First-principles data

cleavage of CO2* into CO* and O* on NiSi(111) with Ni/Si termination and 8.6 preadsorbed CO per nm², 1.16 nm² cell
functional: r²SCAN+rVV10//rev-vdW-DF2
remark: the same calculation in rev-vdW-DF2 missed its lab check on clean surfaces' barriers; the layer rearranges into a higher form than its reference, and a lower one may exist; the surface itself rearranges
reverse reaction barrier with respect to separately adsorbed products: 0.90 eV

parallel bilayer of GaSe-type AlSe on SnS2 in AbC CaaC stacking, sites lettered from the bottom, anions in capitals, strained to a common lattice
functional: HSE06-D3(BJ) on r²SCAN+rVV10 geometries
remark: not checked against measurements
electrostatic potential jump from the vacuum below to the vacuum above: -4.8 mV

Si0.5Ge0.5(100) surface with OH on the Si atom and H on the Ge atom of every dimer, on alternating sides of the dimer row, etch step (*Ge)2(*GeH)Si(OH) + H2O(g) + H2O(g) → (*Ge)2Si(OH)2 + *GeH2 + H2O(g) (H2O breaking the Si-Ge dimer bond, with a second H2O as the proton's relay), at the Si that starts bonded to O at 1.66, Ge at 2.39, Ge at 2.39 and Ge at 2.46 Å, whose 2.46 Å bond breaks, 1.22 nm² cell
functional: HSE06-D3(BJ)//r²SCAN+rVV10
remark: not checked against measurements; one random arrangement of the alloy
coadsorption energy E_coads of both reactant molecules (negative = bound): -1.26 eV
E(separated products) − E(separated reactants): -0.86 eV
ΔE_rxn (separated reactants → separated products, best site found): -0.92 eV
ΔE (separated reactants → adsorbed products): -1.18 eV
E_des of the gaseous product: 0.31 eV

monoclinic ordered Ga0.125Al0.875N (Cm, #8), Au on the Al site (AuAl), an ordered alloy, on the 2a site with 4 N neighbours at a mean 1.90 Å, with the pure elements as reservoirs
functional: rev-vdW-DF2 with HSE06 band edges
remark: not checked against measurements
E_form (EF at midgap): 7.78 eV
ground-state defect charge for EF − EV = Eg/2: -1 e

α-Ge, Sn–F defect pair (Sn(Ge)–F(i)), at the measured lattice, charge +1, C1 but nearly Cs symmetry, local vibrational mode: the 2nd highest of 2
functional: r²SCAN
kinetic energy fraction of the mode localized on a Ge neighbor at 1.89 Å from the defect F: 0.34
mode KE fraction on one nearby Ge: 0.22
fractional contribution of the defect's fluorine atom to the kinetic energy of the mode: 0.19
kinetic energy fraction of the mode localized on a Sn neighbor at 2.09 Å from the defect F: 0.07

adsorbate-free NiAl(110), ordered monolayer of the carboxylic acid C7H6O2 (R-COOH → RCOO* + ½ H2, R = phenyl), 3.46 molecules per nm², 2 per cell
functional: optB88-vdW on rev-vdW-DF2 geometries
remark: not checked against measurements
average reaction energy per adsorbate (uncoated surface and gas as reference, negative = favourable): -2.06 eV

amorphous InGaZnO4 with 6.9 OH/nm², band of the torsion of OH bonded to Ga (one mode per cell) at the reacting site after the step O-H* + O-AlMe2* → (O)2AlMe* + CH4 (earlier: AlMe3 monomer binds at O-H and loses Me as CH4), 1.2 nm² cell
functional: PBEsol
remark: not checked against measurements; one small patch, and a learned potential made the glass; another conformer than in r2SCAN+rVV10; the product may have lower forms; rough, from few k-points
absolute IR intensity A per cell (E ∥ surface, both directions summed): 59 km/mol

amorphous Ga2O3 (a-Ga2O3), O atom (bonded to 3 Ga; 3.00 Å from the defect) at an O vacancy (charge 0; the missing O was bonded to 3 Ga; nearest metals Ga at 1.4 Å, Ga at 1.7 Å, Ga at 2.3 Å, Ga at 3.3 Å and Ga at 3.4 Å)
functional: r²SCAN
remark: such values missed their lab check; a learned potential made the glass; includes a lasting rearrangement of the glass
¹⁷O quadrupole coupling C_Q (eQV_zz/h): 5.08 MHz
EFG asymmetry parameter η: 0.50

monoclinic ZrO2 (P21/c), Mn on Zr's site, net spin 4 μB at charge +1 and 3 μB at charge 0
functional: DD-r²SCAN
remark: the spin is unsure; from an extrapolated curve; such values missed their lab check
ΔE_rel at q = +1, initial geometry q = 0: 1.15 eV
Huang–Rhys factor S for relaxation in charge state +1 from the geometry of charge state 0: 30

phosphorus substituted on an Si site at the coincidence interface of Pnma NiSi(010) with Ta-terminated TaN(0001) in the WC structure, one solute atom per 1.42 nm², matched at 5:19 surface cells, rotated by 7.4°, TaN strained by 3.5% and -3%
functional: r²SCAN
remark: this method missed its lab check; an idealized interface, with no sites tried inside the TaN; the host has moments that may be an artifact; the conductor would break within itself first
Rice-Wang strengthening energy per solute atom (positive = strengthening, negative = embrittling), solute remaining on the TaN surface: -0.67 eV
change in ideal work of separation per unit area on solute segregation, solute remaining on the TaN surface: -0.08 J/m2

reaction Co(tmeda)Cl2* + O* → Co(CH3N(CH3)CH2CHN(CH3)CH3)Cl2* + OH* on Co(0001), tmeda: tetramethylethylenediamine
functional: optB88-vdW//rev-vdW-DF2
remark: the same calculation in rev-vdW-DF2 missed its lab check; a bond is so stretched that an adsorbate may be little more than its pieces; the barrier may be far too high, as the path may not begin at the reactant's lowest pose; further bonds break past the saddle
reaction barrier referenced to the separately adsorbed reactants: 2.74 eV

bare Pt(111), surface Pt atom (bonded to 9 Pt, and to C of the adsorbate; 0.3 Å above the adsorbate-free surface's top heavy atom) beside the adsorbed product of the step SiMe3* → SiMe2* + Me* (earlier: SiMe3(NMe2) dissociates at its bond to NMe2), coverage 0.94 per nm²
functional: PBEsol ΔSCF on r²SCAN+rVV10 geometries
remark: its lab check passed, but had no case like this; the program warned about the relaxation's electronic state; the product may have lower forms
binding energy of the Pt 4f7/2 photoemission line (zero at the Fermi level, calibrated using one measured line): 71.43 eV
Pt 4f7/2 CLS relative to the substrate component: 0.37 eV

monoclinic HfO2, In–Lu defect pair (InHf–LuHf), net spin 1 μB at charge -1 and 0 μB at charge -2, in a metastable form at charge -1
functional: HSE06
remark: one charge is never the lowest (negative U); the pair isn't bound at some charges; such energies were too low in their lab check
vertical emission energy for radiative capture of an electron by the defect in charge state -1: 3.78 eV

KTaO3 with the perovskite structure, (110) film at -2% biaxial strain, space group Cmmm, pseudocubic axes a ≤ b
functional: LDA
remark: not checked against measurements
a-axis length: 3.946 Å
b-axis length: 3.946 Å
c lattice parameter: 3.878 Å
V_cell/Z: 60.36 Å^3
average cation–anion–cation bond angle between linked octahedra: 180.0 deg
maximum deviation of the cell angles from 90°: 2.0 deg

alpha-Al2O3 (0001) after chlorination, with 5.1 singly coordinated Cl and 5.1 bridging OH per nm², etch step *AlCl + HCl(g) → *AlCl-Cl + H (on 1 O) (HCl splitting its H-Cl bond), 1.37 nm² cell
functional: r²SCAN+rVV10
remark: charges from the smooth valence density
Bader charge of the reacting O atom at the transition state: -1.56 e
Bader charge of the reacting Al atom at the transition state: 2.46 e
Bader charge of the reacting Cl atom at the transition state: -0.55 e
Bader charge of the reacting H atom at the transition state: 0.47 e

tetragonal zinc tin oxide (Zn2SnO4) (P4122, #91), As interstitial (As(i))
functional: HSE06
remark: a lower state may be missing; the guest may have taken a host atom's site; an unsure finite-size correction; the host's gap may be too narrow; this method missed its lab check
charge-state transition level (+3/+5) referenced to the VBM: 1.70 eV
charge-state transition level (+3/+5) under the CBM: 1.61 eV